DFT results

Within PET-OMat-S (machine-learned potential), Br2Cl4CsOsRb [I-4m2, #119] is found to have a Hill-averaged shear modulus G_H of 5.24 GPa, a Hill-averaged Young's modulus of 13.09 GPa, a second-order elastic constant C11 of 16.24 GPa, a second-order elastic constant C12 of 5.11 GPa, a second-order elastic constant C13 of 5.64 GPa and a second-order elastic constant C33 of 13.30 GPa.
Within PET-OMat-S (machine-learned potential), Fe7Ni [Cmmm, #65] is found to have a Hill-averaged shear modulus G_H of 62.63 GPa, a Hill-averaged Young's modulus of 163.5 GPa, a Poisson's ratio (Voigt–Reuss–Hill average) of 0.305, an isotropic aggregate V_P of 5.223 km/s, a transverse sound velocity v_t of the polycrystalline aggregate of 2.767 km/s and a Debye temperature from elastic constants of 409.0 K.
Within PBEsol, double perovskite Ba2CdO6W [Fm-3m, #225] is found to have a Hill-averaged shear modulus G_H of 56.95 GPa, a Hill-averaged Young's modulus of 149.6 GPa, a second-order elastic constant C11 of 218.9 GPa, a second-order elastic constant C12 of 90.82 GPa and a second-order elastic constant C44 of 52.65 GPa.
Al7As6GaP2 [Pmm2, #25] was studied in PET-MAD-S 1.6 (machine-learned potential), where its Hill-averaged shear modulus G_H equals 41.72 GPa, its Hill-averaged Young's modulus equals 104.4 GPa, its Poisson's ratio (Voigt–Reuss–Hill average) equals 0.251, its empirical-model Hv equals 6.299 GPa, its isotropic aggregate V_P equals 5.915 km/s and its transverse sound velocity v_t of the polycrystalline aggregate equals 3.412 km/s.
Within r2SCAN, Ru2S6Sr [P-31m, #162] is found to have a Hill-averaged shear modulus G_H of 54.59 GPa, a Hill-averaged Young's modulus of 138.2 GPa, a second-order elastic constant C11 of 184.4 GPa, a second-order elastic constant C12 of 91.08 GPa, a second-order elastic constant C13 of 57.75 GPa and a second-order elastic constant C33 of 128.3 GPa.
Co5Fe2Ni3 [Amm2, #38] was studied in SevenNet-0 (machine-learned potential), where its Hill-averaged shear modulus G_H equals 59.13 GPa, its Hill-averaged Young's modulus equals 151.7 GPa, its Poisson's ratio (Voigt–Reuss–Hill average) equals 0.282, its isotropic aggregate V_P equals 4.670 km/s, its transverse sound velocity v_t of the polycrystalline aggregate equals 2.572 km/s and its Debye temperature from elastic constants equals 385.8 K.
Mg3MnO4 [Cmmm, #65] was studied in rigid-ion Morse (force field), where its Hill-averaged shear modulus G_H equals 93.44 GPa, its Hill-averaged Young's modulus equals 233.9 GPa, its Poisson's ratio (Voigt–Reuss–Hill average) equals 0.252, its isotropic aggregate V_P equals 8.352 km/s, its transverse sound velocity v_t of the polycrystalline aggregate equals 4.813 km/s and its Debye temperature from elastic constants equals 741.7 K.
cadmium zirconate (CdZrO3) [R-3, #148] was studied in MACE-MPA-0 (machine-learned potential), where its Hill-averaged shear modulus G_H equals 38.65 GPa, its Hill-averaged Young's modulus equals 105.7 GPa, its second-order elastic constant C11 equals 230.6 GPa, its second-order elastic constant C12 equals 131.5 GPa, its second-order elastic constant C13 equals 84.49 GPa and its second-order elastic constant C33 equals 169.4 GPa.